{"compound": "α-quartz SiO2", "space_group": "P3221, no. 154", "system": "Ge-on-Si substitution neighboring a Ge-on-Si substitution, charge -1, spin 1/2, about C1 symmetry, nucleus: O with 1 Si at 1.58 Å and 1 Ge at 1.80 Å, 1.8 Å from the atom with the most spin", "method": "r2SCAN on HSE06 geometries", "remark": "this charge is never the stable one", "C_Q(¹⁷O) [MHz]": -5.83, "Voronoi atomic spin population ρ [electrons]": 0.021}
{"compound": "HfO2", "space_group": "Pca21", "system": "Al on Hf's site, charge 0, spin 1/2, about C1 symmetry, nucleus: O with 1 Al at 1.98 Å and 2 Hf at 2.04 to 2.15 Å, 2.45 Å from the atom with the most spin", "method": "r2SCAN on HSE06 geometries", "remark": "a lower, rearranged state exists; the electron may be partly the host's own", "C_Q(¹⁷O) [MHz]": -1.55, "Voronoi atomic spin population ρ [electrons]": 0.138}